CaPtCuGa2 (P4/nmm, tetragonal)
functional: DFT-HSE06
remark: doubtful: it includes the strain energy of another functional's geometry
E_f: -0.7 eV/atom

TaMo2MnRu2 (I4/mmm, tetragonal)
functional: MACE-MPA-0 (machine-learned potential)
E_f: 0.0 eV/atom

GaSn2Sb (I-42d)
functional: DFT-PBEsol
E_f: 0.0 eV/atom

LiMg2InSe4 (Ama2, orthorhombic)
functional: mBEEF
E_f: -1.2 eV/atom

Mg2PdAu3Zn10 (Cm)
functional: DFT-HSE06
E_f: -0.3 eV/atom

Zr3Ni4Bi2Sb2 (I-42m, tetragonal)
functional: DFT-PBEsol
E_f: -0.6 eV/atom

KNaC2 (Pnma, orthorhombic)
functional: DFT-PBEsol
E_f: 0.3 eV/atom

Mn2FePdNi2 (P4mm)
functional: SevenNet-0 (machine-learned potential)
remark: doubtful: it relaxed to a cell whose proportions differ from the given one's by over 8%
E_f: 0.0 eV/atom

HfZrMo4O16 (C2/m, monoclinic)
functional: r²SCAN+D3(BJ)
E_f: -2.6 eV/atom

BaIrS2 (Cmcm, orthorhombic)
functional: LAK
remark: doubtful: it includes the strain energy of another functional's geometry
E_f: -1.3 eV/atom

Nb2W2Mo3 (C2/m, monoclinic)
functional: DFT-r2SCAN
E_f: -0.1 eV/atom

Ir3Sn4 (R-3m, rhombohedral)
functional: DFT-r2SCAN
E_f: -0.2 eV/atom

InGaAl6N8 (P3m1, trigonal)
functional: DFT-PBEsol
E_f: -1.2 eV/atom

MoPtNi2 (I4/mmm)
functional: DFT (LDA)
remark: doubtful: it includes the strain energy of another functional's geometry
E_f: -0.2 eV/atom

Y3CuZnAg (I4/mmm, tetragonal)
functional: DFT-HSE06
E_f: -0.3 eV/atom

RbCdInBr6 (P312)
functional: DFT-PBEsol
E_f: -1.2 eV/atom

Pb4Se3Te (Imm2)
functional: PET-MAD-S 1.6 (machine-learned potential)
E_f: -0.6 eV/atom

TiMoC (R3m, rhombohedral)
functional: PET-OMat-S (machine-learned potential)
E_f: -0.5 eV/atom

InBiS2 (P21/m, monoclinic)
functional: SG4
remark: doubtful: it includes the strain energy of another functional's geometry
E_f: -0.4 eV/atom

AgAu3Sb (C2/c, monoclinic)
functional: PET-OMat-S (machine-learned potential)
E_f: 0.0 eV/atom

FeAs4 (C2/m, monoclinic)
functional: DFT (LDA)
remark: doubtful: it includes the strain energy of another functional's geometry
E_f: -0.2 eV/atom

Sr3Zn2Sn4 (C2/m)
functional: r²SCAN+D3(BJ)-ATM
E_f: -0.6 eV/atom

Sr2CuAsO (P21/m)
functional: DFT-HSE06
E_f: -1.5 eV/atom

TaWGe (P-62m)
functional: r²SCAN-L
E_f: -0.1 eV/atom

pyrite PdN2 (Pa-3, cubic)
functional: DFT-PBEsol
remark: doubtful
E_f: 0.3 eV/atom

Cs2Rb2KNaAs2 (P3m1)
functional: DFT-HSE06
E_f: -0.3 eV/atom

CaCu3PdZn2 (Fmm2, orthorhombic)
functional: N12
E_f: -0.2 eV/atom

Pt4Ni5 (C2/m)
functional: DFT-HSE06
remark: doubtful: it includes the strain energy of another functional's geometry
E_f: -0.3 eV/atom

Hf2Zr3Se4Te6 (Cm, monoclinic), nanosheet, layer number N = 1
functional: PET-OMat-S (machine-learned potential)
remark: doubtful: it includes the strain energy of another functional's geometry
E_f: -1.1 eV/atom

BaSrPdAg3Ga4 (I212121, orthorhombic)
functional: MS0
remark: doubtful: it includes the strain energy of another functional's geometry
E_f: -0.4 eV/atom

La3Y3PSb5 (P1, triclinic)
functional: TM
remark: doubtful: it includes the strain energy of another functional's geometry
E_f: -1.3 eV/atom

VIr2Te6 (C2/m, monoclinic)
functional: SevenNet-0 (machine-learned potential)
E_f: -0.3 eV/atom